Computed values

* amorphous SiO2 with 4.1 OH per nm², reaction C11H19O2* + H* → Hthd at a full inhibitor layer of 2,2,6,6-tetramethyl-3,5-heptanedione (enol) (bound by Hthd + OH* → C11H19O2* + H2O; 1.4 per nm²), 1.45 nm² cell: transition-state theory on r²SCAN+rVV10 (remark: this method missed its lab check on layers' densities and losses; one patch of a glass that a learned potential made; the loss may only thin the layer; the reference surface relaxed to a lower form; the slab has a lower form) log10 of the net rate per site in s⁻¹ at 150 °C, ignoring competing reactions -21.0, log10 of the net rate per site in s⁻¹ at 250 °C, ignoring competing reactions -13.5, log10 of the net rate per site in s⁻¹ at 350 °C, ignoring competing reactions -8.4, log10 of the net rate per site in s⁻¹ at 450 °C, ignoring competing reactions -4.8
* amorphous Ta₂O₅ with 4.7 OH/nm², reaction HfCp(NMe2)3 → Hf(C5H5)(NMe2)2* + NMe2* (HfCp(NMe2)3 = (cyclopentadienyl)tris(dimethylamido)hafnium), 1.27 nm² slab cell, gas phase at 10 Pa: transition-state theory on ωB97M-V//r²SCAN+rVV10 (remark: r2SCAN+rVV10 missed its lab check on sticking probabilities; one patch of a glass that a learned potential made; the product can fall back, so it assumes a further step that takes 1 s; the slab has a lower form; with estimated vibrations) log10 of the net rate per site in s⁻¹ at 150 °C, ignoring competing reactions -0.9, log10 of the net rate per site in s⁻¹ at 250 °C, ignoring competing reactions -0.7, log10 of the net rate per site in s⁻¹ at 350 °C, ignoring competing reactions -2.0, log10 of the net rate per site in s⁻¹ at 450 °C, ignoring competing reactions -4.2
* hydroxylated m-ZrO₂(1̄11) surface (4.5 bridging OH/nm²), reaction MoOF4 → MoOF3* + F*, 1.33 nm² slab cell, gas phase at 10 Pa: transition-state theory on optB88-vdW//r²SCAN+rVV10 (remark: r2SCAN+rVV10 missed its lab check on sticking probabilities; includes a rearrangement of the surface; the product can fall back, so it assumes a further step that takes 1 s; with estimated vibrations) log10 of the net rate per site in s⁻¹ at 150 °C, ignoring competing reactions -12.8, log10 of the net rate per site in s⁻¹ at 250 °C, ignoring competing reactions -10.4, log10 of the net rate per site in s⁻¹ at 350 °C, ignoring competing reactions -8.7, log10 of the net rate per site in s⁻¹ at 450 °C, ignoring competing reactions -7.6
* Cu2O(100) with 5.6 bridging OH per nm² (a model of copper's native oxide), carrying the product of RuCp2 → C10H9Ru* + H* (by C-H scission, and then H2O leaves to the gas, taking the surface's OH with it), reaction Ru(C5H5)(C5H4)* + H2 → RuH(C5H4)* + CpH, 1.43 nm² slab cell, gas phase at 10 Pa: transition-state theory on HSE06-D3(BJ)//r²SCAN+rVV10 (remark: not checked against measurements; its electronic state is in doubt; the precursor's own reaction is doubtful) log10 of the net rate per site in s⁻¹ at 150 °C, ignoring competing reactions -24.9, log10 of the net rate per site in s⁻¹ at 250 °C, ignoring competing reactions -18.6, log10 of the net rate per site in s⁻¹ at 350 °C, ignoring competing reactions -14.5, log10 of the net rate per site in s⁻¹ at 450 °C, ignoring competing reactions -11.5